DFT results

At the LAK on r²SCAN geometries level, cubic SiC (3C, F-43m) doped with 4.5×10²⁰ cm⁻³ In (0.926% of the Si sites) (periodic array of neutral dopants, at the undoped r2SCAN lattice, no spin-orbit coupling) (remark: not checked against measurements; its carriers are neither clearly free nor bound; the valence band edge is ill-defined) shows a computed centre of gravity of the minority-spin impurity band in the band gap above the top of the valence band of 0.11 eV, a computed bottom of the in-gap minority-spin impurity band, measured from the valence band maximum of 0.08 eV, a computed top of the minority-spin in-gap impurity band relative to the VBM of 0.17 eV, an occupancy of the minority-spin in-gap impurity band of 59 %, an In character of the minority-spin in-gap impurity band of 11 % and a contribution from the neighbours of In to the impurity band in the band gap (minority spin) of 25 %. According to TASK on r²SCAN geometries, β-Ga2O3 (C2/m) with substitutional Ce_Ga at a concentration of 1.6×10²¹ cm⁻³ (4.17% of Ga sites) (periodic array of neutral dopants, site beside 6 O, at the undoped r2SCAN lattice, site symmetry m, no spin-orbit coupling) (remark: not checked against measurements; dopant states pin the Fermi level, so the carrier count is an estimate) has a computed centre of gravity of the minority-spin impurity band in the band gap above the top of the valence band of 0.05 eV, a computed bottom of the in-gap minority-spin impurity band, measured from the valence band maximum of 0.01 eV, a computed top of the minority-spin in-gap impurity band relative to the VBM of 0.10 eV, an occupancy of the minority-spin in-gap impurity band of 100 %, a Ce character of the minority-spin in-gap impurity band of 6 % and a contribution from the neighbours of Ce to the impurity band in the band gap (minority spin) of 47 %.